Computed values

According to PET-OMAD-S (machine-learned potential), ScGaN$_{2}$ (space group P4/mmm, #123) has an incompressibility of 218 GPa.
According to MACE-MPA-0 (machine-learned potential), Sn2CSi5 (space group Cmm2) (remark: without LO-TO splitting) has an ω$_{max}$(Γ) of 547 1/cm.
At the revTPSS level, rock-salt LuS shows a calculated electronic band gap of 0.00 eV.
According to HSE, HfPN$_{3}$ (space group Amm2, #38) has a calculated electronic band gap of 1.83 eV.
According to GGA-PBEsol, CdZn3Se3Te (space group Cm) has a calculated electronic band gap of 0.31 eV.
According to GFN1-xTB (tight binding), Si$_{2}$GeSn (space group Pm, #6) (+1.5% biaxial strain in the (010) plane) has a cell volume per atom of 24.0 A^3/atom.
At the GGA-PBE level, Pt$_{4}$GeSi$_{3}$ (space group Pm, #6) (+1.6% uniaxial strain along [010]) shows a mean density of states in a window of roughly ±0.2 eV centred on E$_{F}$ of 0.245 states/eV per atom, a strain energy of 1.575 meV/atom and a longitudinal stress in uniaxial tension (+) or compression (−) of 1.946 GPa.
According to r2SCAN+rVV10, Al$_{2}$InGaS$_{6}$ (space group R3, #146) (at 6 GPa) has a cell volume per atom of 17.5 A^3/atom.
According to PBE+U, GdLuO$_{3}$ (space group Pnma, #62) has a ΔH$_{f}$ of -3.95 eV per atom.
According to r²SCAN, Fe3Ni4Pt (space group I4/mmm) has a mean density of states in a window of roughly ±0.2 eV centred on E$_{F}$ of 0.559 states/eV per atom, a degree of spin polarisation around E$_{F}$ of -47.70 % and a maximum site-projected spin moment of 3.177 Bohr magnetons.
At the r²SCAN level, MgZnSiO$_{4}$ (space group C2/m, #12) (-2% uniaxial strain along [010]) shows a lattice parameter a of 10.42 Å, a lattice constant b of 5.825 Å, a c of 4.814 Å, a ρ$_{calc}$ of 4.133 g cm⁻³, a mean NN distance of 1.765 Å and a minimum first-shell coordination distance d$_{min}$ of O of 1.616 Å.
According to MACE-MPA-0 (machine-learned potential), TiNbVN$_{3}$ (space group Imm2, #44) (+1.5% biaxial strain in the (100) plane) has a strain energy of 5.402 meV/atom and a mean in-plane stress (negative in compression) of 5.852 GPa.
According to HSE06@PBE, Sr2SiCO6 (space group R32) (+1% biaxial strain in the (0001) plane) has a calculated electronic band gap of 5.09 eV.
According to MACE-MPA-0 (machine-learned potential), SiGe$_{7}$ (space group Pmm2, #25) (+1.5% shear strain between [100] and [010]) has a wavenumber of the lowest-lying optical phonon at the Brillouin zone centre (negative if imaginary) of 80.20 1/cm.
According to GGA-PBE, Hf$_{2}$NbO$_{6}$ (space group P-3m1, #164) (-1.2% uniaxial strain along [0001]) has a strain energy of 0.897 meV/atom and a longitudinal stress in uniaxial tension (+) or compression (−) of -1.929 GPa.
According to SevenNet-l3i5 (machine-learned potential), Sr3MgNb2O9 (space group P-3m1) (on the lattice of Ba3MgNb2O9) (remark: without LO-TO splitting) has an ω$_{max}$(Γ) of 764 1/cm.